{"formula": "wurtzite AlN", "sg": "P63mc", "case": "Ti on Al's site next to interstitial H, charge -1, spin 1/2, about Cs symmetry, nucleus: N with 3 Al at 1.85 to 1.87 Å and 1 Ti at 2.09 Å, 2.09 Å from the atom with the most spin", "xc": "PBEsol on HSE06 geometries", "¹⁴N Fermi contact hyperfine constant [MHz]": -2.93, "¹⁴N anisotropic hyperfine constant b (A∥ = a + 2b) [MHz]": 1.01, "¹⁴N nuclear quadrupole coupling constant [MHz]": 0.55, "integrated spin magnetization in the atom's Voronoi volume [electrons]": 0.023}